Computed values

- Ca2AgAuAs2, (11-20)-oriented film, ~9 Å thick, outermost Ag replaced by Li: HSE conduction band minimum below the vacuum level 2.94 eV
- Cu2HgGeSe2Te2(110) (Fmm2), 8.9 Å slab: r²SCAN conduction band minimum below the vacuum level 4.83 eV
- AlPS4 (aluminum thiophosphate) (C2/m), freestanding sheet, number of layers: 3: HLE16 conduction band minimum below the vacuum level 5.26 eV
- β-As2Te3 (R-3m), sheet, 1 layer: r2SCAN+D3(BJ) conduction band minimum below the vacuum level 4.24 eV
- ordered BiSbS1.5Te1.5, freestanding sheet: TASK conduction band minimum below the vacuum level 4.08 eV
- SrUO4 (strontium uranate) (R-3m), (11-20) face, 3.9 Å slab: MVS conduction band minimum below the vacuum level 2.77 eV
- BaHfAs2(11-20) (P63/mmc), 8.0 Å slab: r²SCAN conduction band minimum below the vacuum level 2.88 eV
- α-uranyl oxide(10-10) (P-3m1), 19.5 Å slab: TASK conduction band minimum below the vacuum level 5.36 eV